Calculations on Kurrol's salt (sodium metaphosphate) in #14 with r2SCAN+rVV10 yield a heat of formation of -2.4 eV/atom. In experiments on NaPO3 (phase not stated), the formation enthalpy is -288.6 kcal/mol (298 K).

Calculations on Sc2ZrN3 in Immm with r2SCAN+rVV10 yield a heat of formation of -2.2 eV/atom.

Calculations on monoclinic MgSb₄Se₇ in #12 with r2SCAN+rVV10 yield a heat of formation of -0.5 eV/atom.

With DFT (r2SCAN), we obtain for monoclinic Ba₈W₁₆SiO₅₁(TeO₃)₇ in #8 a heat of formation of -2.3 eV/atom.

With DFT (r2SCAN), we obtain for cubic V₆CrGa intermetallic in #200 a heat of formation of -0.1 eV/atom.

With DFT (r2SCAN), we obtain for Cd4Al6O12Te in I-43m a heat of formation of -2.5 eV/atom.

With DFT (r2SCAN), we obtain for tetragonal ordered Sn₀.₂₅Ge₀.₂₅Si₀.₅ in #122 a heat of formation of 0.1 eV/atom.

Calculations on hexagonal Zr₅Sb₃ (zirconium antimonide) in #193 with DFT (r2SCAN) yield a heat of formation of -0.8 eV/atom.

With DFT (r2SCAN), we obtain for tetragonal VCo₄Be₃ intermetallic in #123 a heat of formation of -0.3 eV/atom.

With r2SCAN+rVV10, we obtain for rhombohedral NH₄(HF)₃F in #161 a heat of formation of -1.4 eV/atom.

With r2SCAN+rVV10, we obtain for cubic lutetium stannate in #227 a heat of formation of -2.9 eV/atom.

Calculations on monoclinic lithium magnesium orthosilicate in #7 with r2SCAN+rVV10 yield a heat of formation of -2.9 eV/atom.

With hybrid DFT (HSE06), we obtain for orthorhombic calcium diselenite in #61 a heat of formation of -1.5 eV/atom.

With DFT (r2SCAN), we obtain for cubic ScRh₄In₃ intermetallic in #229 a heat of formation of -0.7 eV/atom.

With r2SCAN+U, we obtain for Ca3Fe4V6O24 in P-1 a heat of formation of -2.4 eV/atom.

Calculations on tetragonal ZnBeGe₂N₄ in #82 with MS2 yield a heat of formation of -0.4 eV/atom.